ReO3 on AlGaN2(000-1) by r2SCAN with HSE06 band edges (remark: this method failed its lab check) => electron barrier 3.04 eV, hole barrier 1.15 eV
Ag3Sb on AlGaN2(000-1) by r2SCAN with HSE06 band edges (remark: this method failed its lab check) => electron barrier 3.22 eV, hole barrier 0.97 eV
MgLa/AlN(0001) interface by r2SCAN with HSE06 band edges (remark: this method failed its lab check) => electron barrier 2.47 eV, hole barrier 3.14 eV
cubic Co2MnSi(110)/tetragonal AgYTe2(100) stack by r2SCAN+rVV10 with HSE06 band edges (remark: this method failed a lab check: a barrier's change between two metals on one substrate) => electron barrier 1.13 eV, hole barrier 0.30 eV
cubic ZrN(100)/orthorhombic BaTiO3(100) stack by r2SCAN+rVV10 with HSE06 band edges (remark: this method failed a lab check: a barrier's change between two metals on one substrate) => electron barrier 0.18 eV, hole barrier 3.34 eV
orthorhombic ZrSi(111)/hexagonal BN(0001) stack by r2SCAN+rVV10 with HSE06 band edges (remark: this method failed a lab check: a barrier's change between two metals on one substrate) => electron barrier 2.62 eV, hole barrier 2.89 eV
Cu2As/Si(111) interface by r2SCAN with HSE06 band edges (remark: this method failed its lab check) => electron barrier 0.32 eV, hole barrier 0.80 eV
TiSi2/AlGaAs2(110) interface by r2SCAN with HSE06 band edges (remark: this method failed a lab check: a barrier's change between two contacts on one III–V crystal; this method failed a lab check: a barrier's change between two nitrides or other such compounds on Si or Ge) => electron barrier 0.84 eV, hole barrier 0.90 eV
Fm-3m VH2(111) on Pn-3m Cu2O(111) by r2SCAN+rVV10 with HSE06 band edges (remark: this method failed a lab check: a barrier's change between two metals on one substrate) => electron barrier 0.66 eV, hole barrier 1.29 eV
Pd/InAs(110) interface by r2SCAN with HSE06 band edges (remark: this method failed a lab check: a barrier's change between two contacts on one III–V crystal; this method failed a lab check: a barrier's change between two nitrides or other such compounds on Si or Ge) => electron barrier -0.32 eV, hole barrier 0.57 eV
Au(001) on BaWO4(001) (scheelite structure) by r2SCAN+rVV10 with HSE06 band edges => electron barrier 2.76 eV
PdGa5/6H-SiC(0001) interface by r2SCAN with HSE06 band edges (remark: this method failed its lab check) => electron barrier 1.24 eV, hole barrier 1.67 eV